First-principles data

r2SCAN meta-GGA gives orthorhombic InGa3PSb3 (Pmm2, No. 25) (remark: without LO-TO splitting) a highest phonon wavenumber at q = 0 (without LO–TO splitting) of 310 cm^-1.
PET-OMAD-S (machine-learned potential) gives rhombohedral TiSi6C7 (R3m, No. 160) (remark: without LO-TO splitting) a highest phonon wavenumber at q = 0 (without LO–TO splitting) of 887 cm^-1.
PET-MAD-S 1.6 (machine-learned potential) gives tetragonal GeSi3 (P-4m2, No. 115) an atomic volume of 20.8 Å3/atom.
r2SCAN meta-GGA predicts that cubic Rb3TeF (Pm-3m, No. 221) ((001) in-plane biaxial strain of +2%) (remark: without LO-TO splitting) has a highest phonon wavenumber at q = 0 (without LO–TO splitting) of 201 cm^-1.
DD-r2SCANH gives trigonal LaAgCdAs2 (P3m1, No. 156) a theoretical direct band gap of 1.133 eV.
DFT-LDA gives tetragonal Ag2InGaSe4 (I-42m, No. 121) a heat of formation of -0.32 eV per atom.
EV93 gives monoclinic AgAuAs2O4 (Pm, No. 6) an average ε_∞ of 6.437 and an orientationally averaged refractive index in the long-wavelength limit of 2.537.
HLE17 gives Cu2SnTe3 (Imm2) (+3% biaxial strain in the (010) plane, other dimensions held) a DOS near E_F (about ±0.2 eV) of 0.132 states/eV per atom.
r2SCAN meta-GGA predicts that PtSiS (Pca21) (at 5 GPa) has a maximum first-shell bond length around sulfur of 2.471 angstrom and a volume change of -2.930 %.
HSE06 hybrid DFT gives orthorhombic Mg5Hg2S6Se (Imm2, No. 44) a theoretical band-gap energy of 1.77 eV.
r2SCAN+D3(BJ) predicts that orthorhombic Y2S2BrI (Pmm2, No. 25) has an atomic volume of 31.7 Å3/atom.
r2SCAN+D3(BJ)-ATM predicts that orthorhombic BaCdLa2O5 (Immm, No. 71) has a frequency of the lowest Γ-point optical mode (negative values denote imaginary frequencies) of -150.5 cm^-1, an average ε_∞ of 4.383 and an orientationally averaged refractive index in the long-wavelength limit of 2.094.
r2SCAN meta-GGA predicts that Na2CuPS4 (I-42m) has an atomic volume of 21.6 Å3/atom.
SevenNet-l3i5 (machine-learned potential) predicts that monoclinic Ag4SiGeTe6 (Cm, No. 8) has a heat of formation of -0.10 eV per atom.
DFT (PBEsol) predicts that hexagonal MnCuGa (P63/mmc, No. 194) ((11-20) in-plane biaxial strain of +0.8%) (remark: without LO-TO splitting) has a highest phonon wavenumber at q = 0 (without LO–TO splitting) of 270 cm^-1.
HSE06 hybrid DFT predicts that orthorhombic NaLiPd3O4 (Imm2, No. 44) has a theoretical density of 6.371 g/cc, an average nearest-neighbor distance of 2.066 angstrom, a lattice parameter a of 2.989 angstrom, a lattice constant b of 5.397 angstrom, a lattice parameter c of 13.35 angstrom and an average distance from Na to its 4 nearest neighbors of 2.335 angstrom.
DFT (PBEsol) gives monoclinic Ag3Cd2BiO6 (C2/m, No. 12) a frequency of the lowest Γ-point optical mode (negative values denote imaginary frequencies) of 31.53 cm^-1.
HSE06 hybrid DFT predicts that rhombohedral CaPt5Bi6 (R32, No. 155) (remark: doubtful: the cell and its end members may not have kept one structure) has an excess enthalpy over a mechanical mixture of P63/mmc CaBi and P63/mmc PtBi of -14.26 meV per atom.
AM05 predicts that tetragonal Mg2AgGaTe4 (I-42m, No. 121) ([001] axis strained uniaxially by +3%) (remark: without LO-TO splitting) has a highest phonon wavenumber at q = 0 (without LO–TO splitting) of 272 cm^-1.
HSE06 hybrid DFT gives tetragonal Hg2BC2 (I4/mmm, No. 139) a DOS near E_F (about ±0.2 eV) of 0.166 states/eV per atom, an elastic modulus C11 of 176.2 GPa, an elastic modulus C12 of 108.8 GPa, an elastic modulus C13 of 54.29 GPa, an elastic modulus C33 of 145.9 GPa and an elastic modulus C44 of 30.48 GPa.
HISS gives tetragonal lithium gallium selenide (P-4m2, No. 115) a CBM effective mass of 0.20 m0.
HSE06 hybrid DFT predicts that rhombohedral Zn3CdC4N8 (R-3m, No. 166) has a theoretical band-gap energy of 3.31 eV.
DFT (PBEsol) gives IrPdCuGa (F-43m) a theoretical band-gap energy of 0.00 eV.
r2SCAN meta-GGA gives monoclinic Al2In2SnO8 (C2/m, No. 12) a static ε_r of 8.3.